Q: What does MACE-MPA-0 (machine-learned potential) give for NiAs-type VS (#194)?
A: The formation energy per atom is -0.86 eV/atom.
Measurements on it find a formation enthalpy of -188 kJ/mol, or -0.974 eV/atom (B8, 298 K).

Q: What does DFT (PBE) give for Cd5S4Se (#160)?
A: The electron effective mass m* is 0.11 m₀.

Task: estimate the SCAN result for Fe3GaB (Pm-3m) (spins alternating (111) planes) (remark: doubtful: it includes the strain energy of another functional's geometry).
Answer: energy difference E − E(FM start) -51.72 meV per Fe atom

Task: estimate the MACE-MPA-0 (machine-learned potential) result for LiInTe2 (#74).
Answer: bulk elastic modulus 29 GPa